DFT results

When the reaction Sc(acac)3* → Sc(CH3C(O)CHC(CH2)O)(acac)2* + H* on Al/Sc-terminated Al3Sc(111) precovered with 2.5 CH3CH(CH2)CH3 per nm² (2.03 nm² cell, acac: acetylacetonate) is calculated with rev-vdW-DF2 (remark: this method missed its lab check on clean surfaces' barriers; it binds differently on the clean surface), the energy of the transition state less that on the clean surface, both relative to the gas is 0.94 eV.

We ran rev-vdW-DF2 on the reaction Rh(hfac)(CO)2* → Rh(CO)2* + hfac* on Rh(211) precovered with 11.2 B per nm² (1.78 nm² cell, hfac: hexafluoroacetylacetonate) (remark: this method missed its lab check on clean surfaces' barriers; the surface itself rearranges; DFT didn't follow the whole path; it binds differently on the clean surface; the clean surface's value is doubtful) and found that its energy of the transition state less that on the clean surface, both relative to the gas is 0.87 eV.

We ran rev-vdW-DF2 on the reaction N2O* → N2* + O* on Ru(0001) precovered with 1.3 dmpd per nm² (1.59 nm² cell, dmpd: 2,4-dimethylpentadienyl) (remark: this method missed its lab check on clean surfaces' barriers; the clean surface's value is doubtful; the clean surface's cell may differ in width) and found that its energy of the transition state less that on the clean surface, both relative to the gas is -0.15 eV.

We ran optB88-vdW//rev-vdW-DF2 on the reaction CH2C(C)CH* → CH2CC* + CH* on Al-terminated RuAl(100) precovered with 1.9 tmm per nm² (1.07 nm² cell, tmm: trimethylenemethane) (remark: the same calculation in rev-vdW-DF2 missed its lab check on clean surfaces' barriers; the barrier may be far too high, as the path may not begin at the reactant's lowest pose) and found that its energy of the transition state less that on the clean surface, both relative to the gas is 0.06 eV.

When the decomposition of adsorbed SiH3CH3 to adsorbed SiH2CH3 and adsorbed H on silicon-terminated NbSi2(10-12) with 13.7 preadsorbed silicon atoms per square nanometer (1.53 nm² cell) is calculated with r²SCAN+rVV10//rev-vdW-DF2 (remark: the same calculation in rev-vdW-DF2 missed its lab check on clean surfaces' barriers; the layer has a lower arrangement that the search missed; it binds differently on the clean surface), the energy of the transition state less that on the clean surface, both relative to the gas is 1.12 eV.

When the surface reaction CH3CH2I_ads → CH3CHI_ads + H_ads on Mo(110) with 10.7 × 10¹⁴ cm⁻² of preadsorbed O (1.12 nm² cell) is calculated with rev-vdW-DF2 (remark: this method missed its lab check on clean surfaces' barriers; the layer has a lower arrangement that the search missed; the layer rearranges into a higher form than its reference, and a lower one may exist; the clean surface's value is doubtful; further bonds break past the saddle), the energy of the transition state less that on the clean surface, both relative to the gas is 1.00 eV.

We ran rev-vdW-DF2 on Si2Cl6* scission to SiCl2SiCl3* + Cl* on Si-terminated Mo3Si (110) precovered by 7.4 Cl nm⁻² (1.35 nm² cell) (remark: this method missed its lab check on clean surfaces' barriers; the barrier may be too high, as the path starts above the reactants' lowest state; the layer rearranges into a higher form than its reference, and a lower one may exist; it binds differently on the clean surface; the clean surface's value is doubtful) and found that its energy of the transition state less that on the clean surface, both relative to the gas is 2.33 eV.

We ran rev-vdW-DF2 on the reaction Ni(CH2CHCH2)(Cp)* → Ni(CH2CCH2)(Cp)* + H* on Si-terminated NiSi2(111) precovered with 7.8 Cl per nm² (1.15 nm² cell) (remark: this method missed its lab check on clean surfaces' barriers; the surface itself rearranges; the layer rearranges into a higher form than its reference, and a lower one may exist; it binds differently on the clean surface; the clean surface's value is doubtful) and found that its energy of the transition state less that on the clean surface, both relative to the gas is 3.06 eV.

We ran RPBE//rev-vdW-DF2 on the reaction Ir(MeCp)(cod)* + O* → Ir(cyclo[C(CH2)CHCHCHCH])(cod)* + OH* on Ir(211) precovered with 7.7 O per nm² (1.82 nm² cell, cod: 1,5-cyclooctadiene) (remark: it binds differently on the clean surface; the clean surface's cell may differ in width) and found that its energy of the transition state less that on the clean surface, both relative to the gas is 1.37 eV.

When the reaction MoBr4* → MoBr3* + Br* on Si-terminated tetragonal MoSi2(112) precovered with 8.1 Cl per nm² (1.24 nm² cell) is calculated with optB88-vdW//rev-vdW-DF2 (remark: the same calculation in rev-vdW-DF2 missed its lab check on clean surfaces' barriers; the layer has a lower arrangement that the search missed; the saddle has no imaginary mode on a rigid slab; the surface itself rearranges; the layer rearranges into a higher form than its reference, and a lower one may exist; may include a further rebuilding of the surface; it binds differently on the clean surface), the energy of the transition state less that on the clean surface, both relative to the gas is 3.78 eV.

When the reaction Ni(CH2CHCH2)(Cp)* → Ni(CH2CHCH)(Cp)* + H* on Ni/Si-terminated NiSi(111) precovered with 4.3 I per nm² (1.16 nm² cell) is calculated with RPBE//rev-vdW-DF2 (remark: the layer rearranges into a higher form than its reference, and a lower one may exist; the clean surface was searched harder than the layer; it binds differently on the clean surface), the energy of the transition state less that on the clean surface, both relative to the gas is 0.96 eV.

When the reaction Ti(CH3)Cl3* → TiCl3* + CH3* on Si-terminated C54-TiSi2(111) precovered with 5.9 I per nm² (1.36 nm² cell) is calculated with r²SCAN+rVV10//rev-vdW-DF2 (remark: the same calculation in rev-vdW-DF2 missed its lab check on clean surfaces' barriers; the layer has a lower arrangement that the search missed; only an estimate, as no saddle converged; it binds differently on the clean surface), the energy of the transition state less that on the clean surface, both relative to the gas is 0.95 eV.

When the reaction Ni(CH2CHCH2)(Cp)* → Ni(CH2CHCH)(Cp)* + H* on Al/Ni-terminated NiAl(110) precovered with 12.8 Al per nm² (0.94 nm² cell) is calculated with RPBE//rev-vdW-DF2 (remark: the surface itself rearranges; the clean surface was searched harder than the layer; it binds differently on the clean surface), the energy of the transition state less that on the clean surface, both relative to the gas is -1.16 eV.

We ran RPBE//rev-vdW-DF2 on the reaction Cu(hfac)(vtms)* → Cu(vtms)* + hfac* on Al-terminated θ-CuAl2(001) precovered with 13.7 H per nm² (1.83 nm² cell, hfac: hexafluoroacetylacetonate, vtms: vinyltrimethylsilane, SiC5H12) (remark: the surface itself rearranges; the layer rearranges into a higher form than its reference, and a lower one may exist; may include a further rebuilding of the surface; it binds differently on the clean surface; the top lies below the separated reactants or products) and found that its energy of the transition state less that on the clean surface, both relative to the gas is 1.03 eV.

We ran optB88-vdW//rev-vdW-DF2 on the reaction SiH3CH3* → SiH2CH3* + H* on Si-terminated tetragonal WSi2(112) precovered with 4.0 N(CH3)2 per nm² (1.24 nm² cell) (remark: the same calculation in rev-vdW-DF2 missed its lab check on clean surfaces' barriers; it binds differently on the clean surface) and found that its energy of the transition state less that on the clean surface, both relative to the gas is 0.60 eV.

When the reaction Pt(CH3)3(Cp)* → Pt(CH3)2(Cp)* + CH3* on Si-terminated PtSi(011) (axes b < a < c) precovered with 5.7 I per nm² (1.58 nm² cell) is calculated with rev-vdW-DF2 (remark: this method missed its lab check on clean surfaces' barriers; the surface itself rearranges; it binds differently on the clean surface), the energy of the transition state less that on the clean surface, both relative to the gas is 1.13 eV.

When the reaction H2* + Cl* → HCl* + H* on Al-terminated γ-TiAl(110) precovered with 11.0 Cl per nm² (1.37 nm² cell) is calculated with RPBE//rev-vdW-DF2 (remark: the layer has a lower arrangement that the search missed; the barrier may be too high, as the path starts above the reactants' lowest state; the surface itself rearranges; the layer rearranges into a lower form than its reference; may include a further rebuilding of the surface; the layer is metastable), the energy of the transition state less that on the clean surface, both relative to the gas is 1.82 eV.

We ran optB88-vdW//rev-vdW-DF2 on the reaction CH2C(CH2)NC* → CH2CCH2* + CN* on Ni-terminated δ-Ni2Si(100) (axes b < a < c) precovered with 8.6 SiCl per nm² (1.05 nm² cell) (remark: the same calculation in rev-vdW-DF2 missed its lab check on clean surfaces' barriers; the layer has a lower arrangement that the search missed; the layer rearranges into a higher form than its reference, and a lower one may exist; it binds differently on the clean surface) and found that its energy of the transition state less that on the clean surface, both relative to the gas is 3.41 eV.

When the elementary step Si2Cl6* → 2 SiCl3* on a CoSi2(111) slab with Si termination and 1.8 PF3/nm² precoverage (1.12 nm² cell) is calculated with rev-vdW-DF2 (remark: this method missed its lab check on clean surfaces' barriers; a lower path, on which other bonds change too, may exist; only an estimate, as no saddle converged; the clean surface's value is doubtful), the energy of the transition state less that on the clean surface, both relative to the gas is 0.34 eV.